DFT results

NiAs-type NiBi in P6₃/mmc; r2SCAN (remark: not checked against measurements); fraction of the Fermi surface area on open sheets: 61 %; contribution of closed hole sheets to the total Fermi surface area: 14 %; relative Fermi surface area of closed electron-like pockets: 24 %
AuIn2 in Fm-3m; r2SCAN (remark: not checked against measurements); fraction of the Fermi surface area on open sheets: 85 %; contribution of closed hole sheets to the total Fermi surface area: 5 %; relative Fermi surface area of closed electron-like pockets: 10 %
rock salt SnAs; r2SCAN (remark: not checked against measurements); relative Fermi surface area of closed electron-like pockets: 100 %
C40 NbSi2 in P6222; r2SCAN (remark: not checked against measurements); fraction of the Fermi surface area on open sheets: 84 %; contribution of closed hole sheets to the total Fermi surface area: 16 %
B2 PdIn; r2SCAN (remark: not checked against measurements); fraction of the Fermi surface area on open sheets: 86 %; contribution of closed hole sheets to the total Fermi surface area: 14 %
cubic Laves phase Al₂Lu; r2SCAN (remark: not checked against measurements); fraction of the Fermi surface area on open sheets: 87 %; contribution of closed hole sheets to the total Fermi surface area: 12 %
Pt2Mo-type VNi₂ in Immm; r2SCAN (remark: not checked against measurements); fraction of the Fermi surface area on open sheets: 100 %
A15 Mo₃Al in Pm3̄n; r2SCAN (remark: not checked against measurements); fraction of the Fermi surface area on open sheets: 82 %; relative Fermi surface area of closed electron-like pockets: 18 %
MgAg2In in Fm-3m; r2SCAN (remark: not checked against measurements; the lattice has imaginary phonons at 295 K in one or more functionals); fraction of the Fermi surface area on open sheets: 91 %; contribution of closed hole sheets to the total Fermi surface area: 8 %
CuAl2-type AgIn₂; r2SCAN (remark: not checked against measurements); fraction of the Fermi surface area on open sheets: 88 %; relative Fermi surface area of closed electron-like pockets: 6 %; contribution of closed hole sheets to the total Fermi surface area: 4 %
FeSi-type CoSi; r2SCAN (remark: not checked against measurements); contribution of closed hole sheets to the total Fermi surface area: 56 %; relative Fermi surface area of closed electron-like pockets: 44 %
MoP in P6̄m2; r2SCAN (remark: not checked against measurements); fraction of the Fermi surface area on open sheets: 85 %; contribution of closed hole sheets to the total Fermi surface area: 11 %; relative Fermi surface area of closed electron-like pockets: 4 %
NbIr in Pmma; r2SCAN (remark: not checked against measurements; the lattice has imaginary phonons at 295 K in one or more functionals); fraction of the Fermi surface area on open sheets: 82 %; relative Fermi surface area of closed electron-like pockets: 6 %; contribution of closed hole sheets to the total Fermi surface area: 10 %
HfOsSi in P6̄2m; r2SCAN (remark: not checked against measurements; the lattice has imaginary phonons at 295 K in one or more functionals); fraction of the Fermi surface area on open sheets: 90 %; contribution of closed hole sheets to the total Fermi surface area: 7 %; relative Fermi surface area of closed electron-like pockets: 3 %
L12 ScGa₃ in Pm3̄m; r2SCAN (remark: not checked against measurements); fraction of the Fermi surface area on open sheets: 77 %; relative Fermi surface area of closed electron-like pockets: 23 %
Ir; r2SCAN (remark: not checked against measurements); relative Fermi surface area of closed electron-like pockets: 81 %; contribution of closed hole sheets to the total Fermi surface area: 19 %
Ti₂SnC MAX phase; r2SCAN (remark: not checked against measurements); fraction of the Fermi surface area on open sheets: 99 %
Al3Ir in P63/mmc; r2SCAN (remark: not checked against measurements; the lattice has imaginary phonons at 295 K in one or more functionals); fraction of the Fermi surface area on open sheets: 53 %; contribution of closed hole sheets to the total Fermi surface area: 47 %
B2 ScAl in Pm3̄m; r2SCAN (remark: not checked against measurements); relative Fermi surface area of closed electron-like pockets: 52 %; contribution of closed hole sheets to the total Fermi surface area: 49 %
NbRh in P2/m; r2SCAN (remark: not checked against measurements; the lattice has imaginary phonons at 295 K in one or more functionals); fraction of the Fermi surface area on open sheets: 93 %; relative Fermi surface area of closed electron-like pockets: 6 %; contribution of closed hole sheets to the total Fermi surface area: 1 %
Al₅W in P6₃22; r2SCAN (remark: not checked against measurements); fraction of the Fermi surface area on open sheets: 93 %; relative Fermi surface area of closed electron-like pockets: 6 %
YPd₂Si₂ in I4/mmm; r2SCAN (remark: not checked against measurements); fraction of the Fermi surface area on open sheets: 75 %; contribution of closed hole sheets to the total Fermi surface area: 24 %